DFT results

compound, symmetry, case, functional, remark, result
Rh2Mg2Sr, "I4/mmm, No. 139", "calcium at the magnesium position, 5.56% Ca doping", TM, -, density of states within about 0.4 eV of the Fermi level 0.556 states/eV per atom
HfLi2Cs2Se4, "C222, No. 21", "barium at the cesium position, 1/8 substitution", N12, doubtful: it includes the strain energy of another functional's geometry, substitution energy 0.73 eV
Tl2SrO2, "R-3m, No. 166", -, MACE-MPA-0+D3(BJ) (machine-learned potential), -, formation energy -1.64 eV/atom
ZrBi, P213, "neutral N interstitial, 32-atom cell, Zr-rich", PBEsol, -, formation energy -0.84 eV
AlMg2Ca3, "P4/mmm, No. 123", "(110) facet, 5.4 Å thick film", PBEsol, -, surface energy 0.68 J/m2
Zn7S6Se, "R3m, No. 160", "neutral zinc vacancy (site 2 of 7), relative to the pure elements, supercell of 42 atoms", LDA, doubtful: it includes the strain energy of another functional's geometry, formation energy 4.14 eV
AlPSSe3, "P1, No. 1", "iodine at the sulfur position, 1/8 substitution", HSE06, -, lattice constant a 5.926 Å; lattice constant b 5.953 Å; lattice constant c 6.204 Å; mean distance from the doped site to its 2 nearest neighbours 2.747 Å; change in volume per atom 2.468 %
Mg5SSe4, Immm, "(010) surface, 10.8 Å film", PBEsol, -, ionization energy 5.25 eV
CuMgP, "P63/mmc, No. 194", "gold at the magnesium position, 1/24 substitution", r2SCAN, -, density of states within about 0.4 eV of the Fermi level 0.089 states/eV per atom
CdZnNi6O14, "R3, No. 146", -, GAM, -, energy of mixing from Ni3ZnO7 and Ni3CdO7 in the R-3 structure 10.88 meV/atom
ZnCd5S2Te4, "Pm, No. 6", "neutral sulfur vacancy (site 2 of 2), relative to the pure elements, supercell of 24 atoms", PBEsol, -, formation energy 2.65 eV
SnCu2P2, "P-3m1, No. 164", "(11-20) facet, 7.6 Å thick film", PBEsol, -, work function 4.61 eV